DFT results

formula; symmetry; system; theory; remark; result
rhombohedral BaSrTl₂I₆; R3; neutral iodine vacancy (site 1 of 2), simulation box of 30 atoms; HSE; -; "average outward movement of the atoms coordinating the defect site -0.315 Å; largest displacement of a host atom 0.882 Å"
tetragonal Co₂Pd₂Ni; I4mm; (110) slab, 3.7 Å thick layer; GGA-PBEsol; -; "N(E) within ~0.2 eV of E_F 1.326 states/eV per atom; spin polarisation of the electronic states near the Fermi level -65.62 %; largest single-site spin moment (m_max) 1.984 Bohr magnetons"
tetragonal LaPd₄Sn₂; P4₂/mnm; (100) slab, 4.0 Å thick layer; WC; -; calculated electronic band gap 0.00 eV
orthorhombic TlGaO₂; Ima2; -; GGA-PBEsol; without LO-TO splitting; highest Γ-point phonon frequency 744 cm^-1
orthorhombic TaNb₂W₂Mo; Amm2; (010) slab, 4.5 Å thick layer; r²SCAN+SOC; -; vacuum work function 4.56 eV
ZnC4H2O4; C2/c; P substituting for C (next to 1 H), 6.25% P; GGA-PBEsol; -; "a 7.090 Å; b 6.629 Å; unit-cell edge length c 13.57 Å; mean distance between the dopant and the closest atom 1.423 Å; relative change in volume per atom 1.470 %"
orthorhombic Ir₂RhAl₈; Immm; -; HSE; -; N(E) within ~0.4 eV of E_F 0.189 states/eV per atom
tetragonal SrPd₂ZnGa; I4̄m2; neutral zinc vacancy, simulation box of 25 atoms; GGA-PBEsol; -; N(E) within ~0.4 eV of E_F 0.446 states/eV per atom
cubic NbVF₆; Fm3̄m; molybdenum substitutional on niobium, site fraction 1/4; GGA-PBEsol; "not the ground state; doubtful: the cell isn't fully relaxed"; "N(E) within ~0.4 eV of E_F 0.674 states/eV per atom; spin polarisation of the electronic states near the Fermi level -6.38 %; net magnetic moment of the simulation cell (spin only) 7.016 Bohr magnetons; largest single-site spin moment (m_max) 2.005 Bohr magnetons"
tetragonal AgZn₂AlO₄; I4̄2m; chlorine substitutional on oxygen, site fraction 1/20; SevenNet-0 (machine-learned potential); -; energy of substitution 1.74 eV
tetragonal BaRh₄Si₄; I4/m; arsenic substitutional on silicon, site fraction 1/12; r²SCAN+SOC; doubtful: it includes the strain energy of another functional's geometry; energy of substitution 0.64 eV
trigonal ZrPt₂Se₄Te₂; P3m1; tantalum substitutional on zirconium, site fraction 1/4; r²SCAN+D3(BJ); -; "a 3.798 Å; unit-cell edge length c 17.08 Å; average distance from the impurity site to the 6 nearest atoms 2.715 Å; relative change in volume per atom -0.468 %"
LuCuIn; P31m; Zr substituting for Lu, 1 in 9; optB88-vdW; -; N(E) within ~0.4 eV of E_F 0.432 states/eV per atom
tetragonal Co₃Si; I4/mcm; (101) slab, 4.0 Å thick layer; HSEsol; -; "N(E) within ~0.2 eV of E_F 0.352 states/eV per atom; spin polarisation of the electronic states near the Fermi level -12.79 %; largest single-site spin moment (m_max) 2.066 Bohr magnetons"
LaAt₃; -; bromine substitutional on astatine (2-fold site) in a sheet, site fraction 1/24; LDA; -; conduction band minimum below the vacuum level 3.99 eV
rhombohedral Nb₂W₂O₁₁; R3̄m; sheet, layer count 2; LDA; -; conduction band minimum below the vacuum level 6.92 eV